First-principles data

1. Na₄FeH₆ (space group P4/mnc): r²SCAN electron mass (in the ab plane) 0.88 m_e, electron mass (along c) 1.5 m_e
2. Ra₂InO₃Br (space group P4/nmm): r²SCAN electron mass (in the ab plane) 0.28 m_e, electron mass (along c) 0.47 m_e
3. Y[B(OH)₄](SO₄)·2H₂O (space group P1̄): r²SCAN+rVV10 electron mass (at 11° from [1−1−1]) 0.56 m_e, electron mass (at 17° from [1−11]) 0.60 m_e, electron mass (at 24° from [110]) 0.63 m_e
4. SrPd₂F₈ (space group C2/m): r²SCAN electron mass (along c) 1.1 m_e, electron mass (normal to the bc plane) 40 m_e
5. Cs₂NaInBi₂ (space group Ibam): r²SCAN+rVV10 electron mass (along c) 0.10 m_e, electron mass (along a) 0.11 m_e, electron mass (along b) 0.17 m_e
6. KZrSe₂F (space group P2₁/m): r²SCAN+rVV10 electron mass (along b) 0.29 m_e, electron mass (at 2° from c) 9.5 m_e
7. Na₃LiCuTeO₆ (space group C2): r²SCAN electron mass (at 14° from [101]) 6.3 m_e, electron mass (along b) 7.3 m_e, electron mass (at 12° from [10−1]) 25 m_e
8. MgIn₂S₄ (space group P1̄): r²SCAN+rVV10 electron mass (at 4° from b) 0.22 m_e, electron mass (at 21° from [10−1]) 0.24 m_e, electron mass (at 15° from [101]) 0.25 m_e
9. RbScGeS₄ (space group P2₁/m): r²SCAN+rVV10 electron mass (along b) 0.55 m_e, electron mass (at 3° from a) 1.3 m_e, electron mass (at 3° from the normal to the ab plane) 22 m_e
10. Ca₂ScSbO₆ (space group C2/m): r²SCAN electron mass (normal to the bc plane) 0.61 m_e, electron mass (along b) 0.64 m_e, electron mass (along c) 0.74 m_e
11. RbBa₄Sb₃O (space group I4/mcm): r²SCAN+rVV10 electron mass (in the ab plane) 0.66 m_e, electron mass (along c) 6.6 m_e
12. BaRh(BO3)2 (space group R-3): r²SCAN electron mass (in the ab plane) 2.8 m_e, electron mass (along c) 3.0 m_e
13. LiAcTh₂N₄ (space group Cmcm): r²SCAN electron mass (along a) 0.47 m_e, electron mass (along b) 0.67 m_e, electron mass (along c) 1.0 m_e
14. CsPuTaO₆ (space group Imma): r²SCAN electron mass (along c) 2.1 m_e, electron mass (along a) 3.7 m_e, electron mass (along b) 11 m_e
15. C₃₀H₂₈N₂NiS₄ (space group P1̄): r²SCAN+rVV10 electron mass (at 15° from [111]) 21 m_e, electron mass (at 17° from [01−1]) 40 m_e
16. C₈H₁₀Li₄O₁₃ (space group C222₁): r²SCAN+rVV10 electron mass (along b) 3.3 m_e, electron mass (along c) 3.6 m_e, electron mass (along a) 5.8 m_e
17. NaTcF5 (space group C2/c): r²SCAN electron mass (along c) 0.57 m_e, electron mass (along b) 36 m_e
18. RbNaLaBr₅ (space group C2/c): r²SCAN+rVV10 electron mass (along c) 38 m_e
19. CsZnPuCl₆ (space group P312): r²SCAN+rVV10 electron mass (in the ab plane) 45 m_e
20. Li₂AgTcF₈ (space group Cmmm): r²SCAN electron mass (along c) 2.1 m_e, electron mass (along b) 14 m_e
21. Rb₃Np₃ZrS₈ (space group R3̄m): r²SCAN+rVV10 electron mass (in the ab plane) 0.33 m_e, electron mass (along c) 1.4 m_e
22. GeB₄O₇ (space group Pmn2₁): r²SCAN electron mass (along c) 0.79 m_e, electron mass (along b) 0.93 m_e, electron mass (along a) 1.1 m_e
23. K2BaPbF8 (space group P2/m): r²SCAN electron mass (at 2° from a) 1.2 m_e, electron mass (at 2° from the normal to the ab plane) 1.9 m_e, electron mass (along b) 2.6 m_e
24. Fr2PdCl5 (space group P4/mmm): r²SCAN+rVV10 electron mass (in the ab plane) 25 m_e, electron mass (along c) 0.053 m_e